DFT results

crystal; symmetry; theory; result
CaCu3Zn2; Cmmm, No. 65; r²SCAN; "ρ 6.40 g cm⁻³; E_compound − E_competing phases -1 meV atom⁻¹; atomisation energy per atom 2.99 eV per atom; DOS(E_F) 0.43 per eV per atom"
Li5Pt6P6; Im-3m, No. 229; PBEsol; "ρ 9.07 g cm⁻³; DOS(E_F) 0.12 per eV per atom"
VRhGe; Pnma, No. 62; r²SCAN; "ρ 8.59 g cm⁻³; E_compound − E_competing phases -25 meV atom⁻¹; atomisation energy per atom 5.19 eV per atom; DOS(E_F) 0.77 per eV per atom"
CaCu2H5; Cmmm; r²SCAN; "ρ 4.24 g cm⁻³; atomisation energy per atom 2.87 eV per atom; DOS(E_F) 0.12 per eV per atom"